AlCu (Pm-3m), starting from the CsCl-type structure by r2SCAN (remark: doubtful: it includes the strain energy of another functional's geometry) → E_f -0.17 eV/atom; vs experiment: AlCu (η2, C2/m): formation enthalpy -39.9 kJ/mol
HfVN2 (P-6m2) by MS2 → DOS near E_F (about ±0.2 eV) 0.440 states/eV per atom